First-principles data

[PBEsol] orthorhombic V3MoSi2Ge2 (Pmm2, #25): density of states N(E) averaged over approximately EF ± 0.2 eV = 0.675 states/eV per atom, G_Hill = 49.93 GPa, VRH Young's modulus = 137.2 GPa, Hill-averaged Poisson ratio = 0.374, vL (polycrystal) = 6.060 km s⁻¹, aggregate shear-wave velocity VS = 2.720 km s⁻¹
[rVV10] orthorhombic Ir3Ga (Cmmm, #65): density of states N(E) averaged over approximately EF ± 0.2 eV = 0.801 states/eV per atom, avg. Fermi velocity vF = 4.517 10⁵ m/s
[OFR2] hexagonal scandium monosulphide (ScS) (P6_3/mmc, #194): density of states N(E) averaged over approximately EF ± 0.2 eV = 0.567 states/eV per atom, avg. Fermi velocity vF = 4.160 10⁵ m/s
[optB88-vdW] orthorhombic Ba2BiSb2 (Immm, #71): density of states N(E) averaged over approximately EF ± 0.2 eV = 0.464 states/eV per atom
[HSE06] cubic MgTiRuIr (F-43m, #216), (111) plane strained biaxially by +1%: density of states N(E) averaged over approximately EF ± 0.2 eV = 0.489 states/eV per atom, avg. Fermi velocity vF = 6.082 10⁵ m/s, strain energy Es = 3.095 meV atom⁻¹, average in-plane stress (tensile positive) = 3.352 GPa
[PBEsol] MgPdCuSi (F-43m): density of states N(E) averaged over approximately EF ± 0.2 eV = 0.263 states/eV per atom, avg. Fermi velocity vF = 9.651 10⁵ m/s, G_Hill = 28.14 GPa, VRH Young's modulus = 78.82 GPa, c11 = 148.7 GPa, c12 = 123.6 GPa
[HISS+SOC] tetragonal V2SiSb3 (P-4m2, #115): density of states N(E) averaged over approximately EF ± 0.2 eV = 0.274 states/eV per atom
[HSE06] orthorhombic MnFeCoSn (Pmmm, #47), lattice fixed to that of MnCoRuSn: density of states N(E) averaged over approximately EF ± 0.2 eV = 0.351 states/eV per atom, spin polarization near the Fermi level = -36.06 %, highest spin moment of any atom = 4.049 μB
[PBEsol] MgMnCo2 (P4/mmm), -2.25% biaxial strain in the (001) plane, other dimensions held: density of states N(E) averaged over approximately EF ± 0.2 eV = 0.697 states/eV per atom, avg. Fermi velocity vF = 2.178 10⁵ m/s, spin polarization near the Fermi level = 72.88 %, highest spin moment of any atom = 1.897 μB, strain energy Es = 14.20 meV atom⁻¹, average in-plane stress (tensile positive) = -8.977 GPa
[r²SCAN] trigonal Cu2Al3 (P-3m1, #164): density of states N(E) averaged over approximately EF ± 0.2 eV = 0.214 states/eV per atom
[LDA] SrLaGa4 (I-4m2): density of states N(E) averaged over approximately EF ± 0.2 eV = 0.794 states/eV per atom
[PBEsol] Nb8Au (I4/mmm): density of states N(E) averaged over approximately EF ± 0.2 eV = 0.858 states/eV per atom, G_Hill = 53.41 GPa, VRH Young's modulus = 146.5 GPa, c11 = 262.8 GPa, c12 = 166.3 GPa, c13 = 144.9 GPa